Within HSE, the C_i defect in quartz (silicon dioxide) (space group P3221) (charge +1, spin 1/2, about C1 symmetry, nucleus: Si with 3 O at 1.58 Å and 1 C at 1.97 Å, 2.69 Å from the atom with the most spin) (remark: a lower, rearranged state exists) is found to have a spin-up minus spin-down electron count in the atom's Voronoi cell of 0.096 electrons, a s-orbital spin population in the atom's PAW sphere of 0.019 electrons, a p-orbital spin population in the atom's PAW sphere of 0.043 electrons and a d contribution to the site's PAW-sphere spin magnetisation of 0.018 electrons. Within r2SCAN+rVV10//rev-vdW-DF2, the reaction 15 CuAl2(s) + Al(CH3CH(CH2)CH3)3(g) → 4 Al4C3(s) + 15 CuAl(s) + 27/2 H2(g) (remark: this method missed its lab check, putting depositions too far uphill) is found to have a ΔE_rxn (electronic) of -1.22 eV, a reaction free energy at 200 °C with each gas at 1 bar of -10.07 eV, a reaction free energy at 300 °C with each gas at 1 bar of -11.29 eV and a reaction free energy at 400 °C with each gas at 1 bar of -12.53 eV. Sn4As3 (space group R-3m) (r2SCAN structure) was studied in HSE (remark: without dispersion, so weakly bound layers or chains may lie too far apart), where its a-axis ρ₀λ figure of merit in the constant-mean-free-path approximation equals 16.8 ×10⁻¹⁶ Ω m², its ρλ along the c axis at constant λ equals 30.4 ×10⁻¹⁶ Ω m² and its ρλ product (constant mean free path, from the direction-averaged conductivity) equals 19.8 ×10⁻¹⁶ Ω m². An ordered monolayer of the thiol C6H6S (R-SH → RS* + ½ H2, R = phenyl) on bare Mo(110) (4.77 molecules per nm², 2 per cell) was studied in rev-vdW-DF2 (remark: this kind of calculation missed its lab check; such changes were mostly too negative), where its change in work function after coating (Δφ) equals -1.74 eV. monoclinic β-Ga2O3 (C2/m) with 1.67% of the Ga atoms replaced by Mo (6.3×10²⁰ cm⁻³) (uncharged dopants in a regular array, each next to 6 oxygen atoms, r2SCAN lattice as before doping, SOC ignored) was studied in r²SCAN (remark: not checked against measurements), where its calculated mean energy of the lowest majority-spin impurity band in the gap (above the valence band edge) equals 2.27 eV, its calculated bottom of the lowest majority-spin impurity band in the gap (above the valence band edge) equals 2.27 eV, its calculated top of the lowest majority-spin impurity band in the gap (above the valence band edge) equals 2.27 eV, its electron filling of the lowest-lying majority-spin impurity band within the bandgap equals 100 %, its share on Mo of the lowest majority-spin impurity band in the gap equals 82 % and its share on Mo's neighbors of the lowest majority-spin impurity band in the gap equals 9 %. the HfSe2 (top)/ZrSe2 (bottom) bilayer with antiparallel alignment and AbC AcB stacking (stacking order: bottom → top, anions: uppercase, in-plane lattices: strained to match) was studied in DFT-LDA (remark: not checked against measurements), where its vertical distance between the nearest atomic planes of adjacent layers equals 2.942 Å, its dipole potential step (upper vacuum relative to lower vacuum) equals 158.7 mV, its interlayer C-mode frequency (rigid-layer approximation) equals 13.1 cm^-1 and its out-of-plane rigid-layer mode frequency equals 32.1 cm^-1. The Mg_C defect in carbon (space group Fd-3m) (q = -2) was studied in GGA-PBEsol (remark: from a small supercell, whose images affect the defect strongly), where its magnesium–carbon distance for the 4 closest carbon neighbors equals 1.83 Å and its longitudinal force constant ΦL(Mg–C) for the 4 C atoms nearest to Mg equals 24.9 eV/Å². Within HSE06 on r2SCAN geometries, an O atom (neighbours Zn at 2.04 Å (which has 4 O), In at 2.13 Å (4 O), In at 2.22 Å (6 O), In at 2.31 Å (6 O); 2.98 Å from the defect) at an O vacancy (charge +1; the missing O was bonded to 4 In; nearest metals In at 1.9 Å, In at 2.1 Å, In at 2.5 Å, Zn at 2.9 Å and In at 2.9 Å) in amorphous In-Zn mixed oxide with a molar In-to-Zn ratio of 1:2 (remark: a learned potential made the glass; it may ionize in a larger cell; this form is never the stable one in HSE06) is found to have a s-orbital spin population in the atom's PAW sphere of 0.008 electrons and a p-orbital spin population in the atom's PAW sphere of 0.066 electrons. Within detailed balance with unit sticking on optB88-vdW//rev-vdW-DF2, CH3C(CH2)OH_ads on ruthenium (10-11) (remark: the same calculation in rev-vdW-DF2 missed its lab check on binding energies) is found to have a log10 of the rate constant for desorption in s⁻¹ at 200 °C of 0.6, a log10 of the rate constant for desorption in s⁻¹ at 300 °C of 3.7 and a log10 of the rate constant for desorption in s⁻¹ at 400 °C of 5.8. Within rev-vdW-DF2//r2SCAN+rVV10, HCl adsorbed on clean Si(100)-p(2×2) with tilted dimers, 5.1 molecules nm⁻² (1.18 nm² slab cell) (remark: a rebuilt layer, which a real surface needn't reach; r2SCAN+rVV10 missed its lab check on level shifts) is found to have a change in the vacuum level from the unmodified surface, with potentials aligned deep in the slab of 0.50 eV. The Te_O defect in monoclinic hafnium dioxide (space group P21/c) (O site in a shell of 4 Hf, mean radius 2.20 Å, charge states +3 and +2 with net moments of 1 μB and 0 μB respectively, the +2 state being metastable) was studied in HISS (remark: it has rearranged away from the named sites; one charge is never the lowest (negative U); such values missed their lab check), where its emission linewidth at 0 K for electron capture by the +3 charge state equals 0.57 eV. aqueous-phase silicon–nitrogen bond hydrolysis assisted by H3PO4 in silicon nitride modeled as the Si(NH2)3-NHSi(OH)3 cluster (extra explicit waters: 3, etchant: 1 M, mechanism: associative, path: alternative to the lowest found) was studied in PBE0-D3(BJ)/SMD//B3LYP-D4 (remark: this method missed its lab check; ωB97M-V's Si-N barriers are far below those from measured etch rates), where its ΔG‡ at 25 °C (maximum rise in G from the reactants or any prior minimum) equals 48.1 kJ mol⁻¹. Within HSE06 on r2SCAN geometries, an interstitial Ru atom in organosilicate glass (SiCOH) with a single methyl group per Si (total charge 0, sample mean over the set of cells) (remark: not checked against measurements; the glass is a bond-switching model; a saddle is unconfirmed; a lower path may be missing; an electronic state is unsure) is found to have a barrier to diffuse 10 Å from its lowest-energy site of 3.42 eV. Within r2SCAN with a full core hole, an O atom (neighbours Ga at 1.83 Å (which has 4 O), Zn at 2.07 Å (4 O), In at 2.19 Å (5 O), In at 2.40 Å (6 O)) in a-InGaZnO4 (cooling rate 270 K/ps) (defect-free quenched model 2 in its rearranged, lower-energy state, convolved with a 1 eV broadening function, energy axis calibrated on the observed ZnO peak) (remark: not checked against measurements; a learned potential made the glass) is found to have an O K-edge absorption intensity at the top of peak 1 of 3 (as a cross section) of 1.09 Mb, an O K-edge XANES peak height (absolute cross section, 2nd of 3 peaks) of 0.90 Mb and an absolute height of the 3rd of 3 oxygen K-edge absorption peaks of 0.37 Mb. Within HSE06 on r2SCAN geometries, a Ga atom (bonded to 4 O; 2.36 Å from the defect) at an O vacancy (charge +2; the missing O was bonded to 2 Ga and 2 Zn; nearest metals Ga at 1.8 Å, Ga at 2.4 Å, Zn at 2.5 Å, Zn at 2.8 Å and Zn at 2.8 Å) in amorphous Ga-Zn oxide (Ga:Zn = 1:1) (remark: such values missed their lab check; a learned potential made the glass; includes a lasting rearrangement of the glass) is found to have a gallium-71 quadrupolar coupling C_Q of -14.6 MHz. Within LAK with a full core hole on r2SCAN geometries, an O atom (neighbours Ga at 1.97 Å (which has 5 O), Zn at 2.06 Å (5 O), In at 2.11 Å (5 O), In at 2.24 Å (6 O); 2.59 Å from the defect) at an O vacancy (charge 0; the missing O was bonded to 3 In and 1 Zn; nearest metals In at 1.5 Å, Zn at 1.8 Å, In at 2.3 Å, In at 2.9 Å and Zn at 3.3 Å) in amorphous In-Ga-Zn oxide (In:Ga:Zn = 5:1:6) (1 eV broadening, energy scale calibrated to ZnO's measured peak) (remark: such values missed their lab check; a learned potential made the glass) is found to have an O K-edge XANES onset energy at σ = 0.25 Mb of 531.64 eV, a center of mass of the O K-edge XAS spectrum between 528 and 548 eV of 538.52 eV, an oxygen K-edge absorption peak energy (1st of 2 peaks) of 534.5 eV and an O K-edge XAS peak position (peak 2 of 2) of 544.1 eV. polar orthorhombic (Pca21) ZrO2 with 12.5% Ce on the cation sites, the dopants filling adjacent cation planes in turn, normal to the b axis (shift-across path via Pbcm (O crosses the cation planes), homogeneous reversal, Zr28Ce4O64 cell, zero stress) was studied in GGA-PBEsol (remark: not checked against measurements), where its polarization switching barrier equals 136.4 meV per formula unit, its energy of the switched state relative to the initial state, with the dopant sites unchanged equals -0.2 meV per formula unit and its c-axis spontaneous polarization, half the polarization change on switching equals 72.5 μC/cm2. Within binary-encounter-Bethe (BEB) theory on Hartree-Fock orbitals with an ωB97M-V threshold, gaseous ZnCl2(PMe3) (name: dichloro(trimethylphosphine)zinc) (remark: not checked against measurements) is found to have an electron-impact total ionization cross section (TICS) at 10 eV of 0.0750 Å², an electron-impact total ionization cross section (TICS) at 12 eV of 0.650 Å², an electron-impact total ionization cross section (TICS) at 15 eV of 2.88 Å², an electron-impact total ionization cross section (TICS) at 20 eV of 7.31 Å², an electron-impact total ionization cross section (TICS) at 30 eV of 13.8 Å² and an electron-impact total ionization cross section (TICS) at 50 eV of 19.3 Å². Within PBE0-D3(BJ)//ωB97X-D3(BJ), the gas-phase dissociative electron attachment e⁻ + SiF2(OiPr) → SiF(OiPr) + F⁻ (remark: not checked against measurements) is found to have a thermodynamic energy threshold E_thr at 0 K of 1.29 eV. an extra K atom in amorphous Al3O3N (charge +1, mean over cells) was studied in RPA on r2SCAN's orbitals (remark: not checked against measurements; a learned potential made the glass; a lower path may be missing; from 1 of 2 cells), where its migration-barrier difference from r2SCAN for moving 10 Å out of the lowest-energy site equals -0.05 eV. Within r²SCAN, Si on C's site near the interface of SiO2 on the polar faces of 4H-SiC (3.0 Å into the 4H-SiC from interface 2, the C face, (000-1), of 4H-SiC against SiO2, at a site bonded to 4 Si) (remark: one site in one model; the same calculation in HSE06 missed its lab check) is found to have a U_eff = E(q+1) + E(q−1) − 2E(q) at q = 0 of 2.78 eV and a U_eff = E(q+1) + E(q−1) − 2E(q) at q = -1 of -0.27 eV. Within ωB97M-V/SMD//B3LYP-D4, Si–Ge bond cleavage by aqueous OH⁻ in Si(OSiH3)2(GeH3)-GeH3 (a cluster model of SiGe beneath its native oxide) (associative pathway, 3 additional explicit waters, etchant concentration 1 mol/L) (remark: this method missed its lab check) is found to have a Gibbs free energy of the reactant complex relative to the separated reactants at 25 °C of 35.5 kJ mol⁻¹, a G_rel of the Si–O bond-forming, H-transfer transition state TS1 (25 °C, zero at separated reactants) of 36.3 kJ mol⁻¹, a ΔG for forming the first intermediate, an adduct, from the separate reactants at 25 °C of -5.9 kJ mol⁻¹, a ΔG(separated reactants → Int2) at 25 °C, with the bond cleaved and a new substituent on the central atom of -42.0 kJ mol⁻¹, a relative Gibbs energy of the third transition state (hydrogen transfer, 25 °C, separated reactants = 0) of -30.1 kJ mol⁻¹ and a free energy of the product complex with respect to the isolated reactants at 25 °C of -119.8 kJ mol⁻¹. The V_N defect in c-boron nitride (charge 0, spin 1/2, about D2d symmetry, nucleus: N with 4 B at 1.56 Å, 3.89 Å from the atom with the most spin, mean of 8 alike) was studied in DD-PBE0 on HSE06 geometries, where its ¹⁴N Fermi contact hyperfine constant equals 0.94 MHz, its dipolar hyperfine coupling T of ¹⁴N (A∥ = A_iso + 2T) equals 0.16 MHz, its ¹⁴N NQCC equals -0.02 MHz and its spin-up minus spin-down electron count in the atom's Voronoi cell equals 0.002 electrons. Within DFT-LDA, a rutile (110) TiO2/SnO2 SL (3 and 1 cation planes in turn, stress-free, space group P1, the ideal rutile cell's axes a ≤ b) (remark: the same calculation in PBEsol on the r2SCAN+rVV10 structure missed its lab check; the rutile cell can't hold a distortion that may lower it) is found to have an optical dielectric constant ε_opt (E ∥ a) of 6.10, a clamped-ion permittivity along the b axis of 6.06 and an ε∞ (E ∥ c) of 7.44.